First-principles data

According to DFT-LDA, KNaCa$_{2}$Br$_{6}$ [R3, rhombohedral] has an energy of formation of -2.16 eV/atom.
According to r²SCAN, the (010) SrZnSb$_{2}$ surface [Pnma, orthorhombic] (10.9 Å slab) has a mean distance to the nearest neighbour of 2.930 Å, a distance between the film's outermost nuclei of 9.252 Å and a shortest distance between two atoms of 2.596 Å.
At the HSE level, the (110) surface of rock-salt InAs [Fm-3m] (12.0 Å film) shows a work function of 4.80 eV. Experiment gives InAs (F-43m) a work function of 4.9 eV (single crystal, (110) face, n-type).
According to r²SCAN, CoGa$_{2}$ [Cmcm, orthorhombic] has a volume of 13.4 Å³/atom.
At the r²SCAN+rVV10 level, a neutral Ga-on-Pd antisite defect ($\mathrm{Ga_{Pd}}$) (site 1 of 3) in La$_{2}$Pd$_{3}$NiGa$_{2}$ [P3m1, trigonal] (32-atom simulation cell, with respect to the elemental phases) shows a defect formation energy of 0.74 eV.
According to r²SCAN, Cu substituting for Pd in MnP-type PdSi [Pnma] (1 in 16) has a lattice constant a of 5.587 Å, a lattice constant b of 3.427 Å, a lattice constant c of 6.134 Å, a mean distance from the doped site to its 10 nearest neighbours of 2.632 Å and a change in volume per atom of -0.526 %.
According to AM05, WMo6 [I4/mmm] has a density of states within about 0.4 eV of the Fermi level of 0.643 states/eV per atom.
According to HISS, the (100) β-RbCrCl$_{3}$ surface [C2/m, monoclinic] (18.0 Å slab) (remark: not the ground state) has a calculated band gap of 4.30 eV.
According to GGA-PBEsol, a (101)-oriented slab of Nb$_{2}$Co (about 10 Å thick, with nickel in place of the outermost cobalt) has a density of states within about 0.2 eV of the Fermi level of 1.204 states/eV per atom.
According to r²SCAN+SOC, Pb$_{3}$S$_{2}$I$_{2}$ [C2/m, monoclinic] has a volume of 35.8 Å³/atom.
According to PET-OMat-S (machine-learned potential), the (100) LaCoNiP$_{2}$ surface [I-4m2, tetragonal] (7.6 Å slab) has a surface energy of 1.03 J/m2.
At the HSE level, the (11-20) RuO$_{3}$ surface [P6$_{3}$22, hexagonal] (4.7 Å slab) (remark: doubtful: it includes the strain energy of another functional's geometry) shows a surface energy of 0.15 J/m2.
At the HSE level, NiAgZn4 [C2/m] shows a calculated band gap of 0.00 eV.
According to r²SCAN, neutral interstitial H ($\mathrm{H_{i}}$) in O3-NaTiS$_{2}$ [R-3m, rhombohedral] (28-atom supercell) has a density of states within about 0.4 eV of the Fermi level of 0.519 states/eV per atom.
At the GGA-PBEsol level, Sb substituting for Zr in rock-salt ZrN [Fm-3m] (1 in 16) shows a substitution energy of 6.81 eV.
According to GGA-PBEsol, Hf5Se4 [I4/m] has a lowest optical phonon at the zone centre (negative if imaginary) of 74.79 cm⁻¹.
According to PET-OMat-S (machine-learned potential), VWMo$_{2}$Si$_{8}$ [Cmm2, orthorhombic] (remark: without LO-TO splitting) has a top optical phonon of 432 cm-1.
At the GGA-PBEsol level, Ni2B2ClF9 [P1] (far pair) (remark: not the ground state) shows a net spin moment of the cell of 8 μB, a largest spin moment on one atom of 1.686 μB and an interaction energy of the pair (negative for attraction) of 0.433 eV.
At the r²SCAN level, MgRh$_{4}$Zn$_{3}$ [R-3m, rhombohedral] shows a density of states within about 0.2 eV of the Fermi level of 0.575 states/eV per atom.
According to GGA-PBEsol, a (110)-oriented slab of CaZnIn$_{4}$ (~13 Å thick, indexed on the ordered crystal's axes, outermost Ca replaced by Mg) has a mean distance to the nearest neighbour of 2.860 Å, a height between the outermost atoms of 12.25 Å and a distance from a replaced site to the nearest atom of the rest of the film of 2.980 Å.
According to GGA-PBEsol, a neutral Ba-on-Sc antisite defect ($\mathrm{Ba_{Sc}}$) in Ba$_{3}$Sc$_{2}$TaO$_{9}$ [P-3m1, trigonal] (30-atom supercell) has a density of states within about 0.4 eV of the Fermi level of 0.346 states/eV per atom.
According to GGA-PBEsol, LiCaCoH$_{6}$ [F-43m, cubic] has a shear modulus (Hill average) of 31.76 GPa, a Young's modulus (Hill average) of 78.73 GPa, an elastic constant C11 of 98.74 GPa, an elastic constant C12 of 26.24 GPa and an elastic constant C44 of 29.07 GPa.
At the SevenNet-0 (machine-learned potential) level, a neutral N vacancy (site 3 of 3) in Hf5TiC3N3 [P3m1] (36-atom cell, from the pure elements) shows a defect formation energy of 3.58 eV.
At the OFR2 level, In substituting for Pd in NbPd2 [Immm] (1 in 18) shows a density of states within about 0.4 eV of the Fermi level of 0.605 states/eV per atom.